Simulation summary

MnSbTe (space group P21/c), (001) facet, 11.8 Å thick by r2SCAN -> net spin moment 0.85 μB/atom
AlCoRh2 (space group Fm-3m), (110) facet, 8.3 Å thick by rMS-RPBEl -> net spin moment 0.75 μB/atom
Ni6CoHf2 (space group C2/m), (001) facet, 11.9 Å thick by PBEsol -> net spin moment 0.15 μB/atom
NiCo2Fe (space group P4mm) by r2SCAN -> net spin moment 1.76 μB/atom
HfCrS2Te2 (space group P2/m), sheet, 1 layer by HSE06 -> net spin moment 0.44 μB/atom
NiY2F8 (space group C2/m), (110) facet, 16.5 Å thick by r2SCAN -> net spin moment 0.18 μB/atom
MoInO4 (space group Cmmm), (010) surface, 6.8 Å film by HSE06 -> net spin moment 0.17 μB/atom
Cr3Rb2CsSe6 (space group Cm) by r2SCAN -> net spin moment 0.75 μB/atom
Ni5Ir (space group Amm2) by r2SCAN -> net spin moment 0.76 μB/atom
Cu2CeLiP2 (space group P-3m1) by PBEsol+SOC -> net spin moment 0.12 μB/atom
AlCu4Co2 (space group Cm) by r2SCAN -> net spin moment 0.49 μB/atom
Fe4Mn (space group R-3m), (0001) facet, 12.1 Å thick by r2SCAN -> net spin moment 2.88 μB/atom
Ni2Fe3Mn (space group P4mm), (110) facet, 6.0 Å thick by r2SCAN -> net spin moment 2.39 μB/atom
Mn2SiGe3 (space group Amm2) by HSE12s (remark: not the ground state) -> net spin moment 0.96 μB/atom
NiCo2Rb2S4 (space group Fmmm), (110) facet, 9.8 Å thick by r²SCAN+rVV10 -> net spin moment 0.33 μB/atom
CuSr2Ba, (11-20)-oriented film, thickness t ≈ 9 Å (ordered-cell indices), Eu substitution at the outermost Ba sites by PBEsol -> net spin moment 1.01 μB/atom
Ni2Ce2Mg (space group P4/mbm), (100) facet, 7.4 Å thick by PBEsol -> net spin moment 0.24 μB/atom
Co3Ru2, (100)-oriented film, ≈11-Å-thick layer, film plane {211} in the underlying cubic frame, outermost Ru exchanged for Ag by HSE06 -> net spin moment 1.56 μB/atom
CuPd3Fe (space group C2/m) by PBEsol -> net spin moment 0.73 μB/atom
IrSc2Lu4O12 (space group P1) by r2SCAN -> net spin moment 0.16 μB/atom
NiPt2Co (space group I4/mmm) by PBEsol -> net spin moment 0.80 μB/atom
Fe3VSc4O12 (space group P-1) by PBEsol -> net spin moment 0.10 μB/atom
Al8RhIr2, (001)-oriented film, thickness t ≈ 11 Å (ordered-cell indices), Ti substitution at the outermost Al sites by HSE06 -> net spin moment 0.22 μB/atom
NiFeCaSi2 (space group I-4m2), (100) facet, 9.7 Å thick by PBEsol -> net spin moment 0.15 μB/atom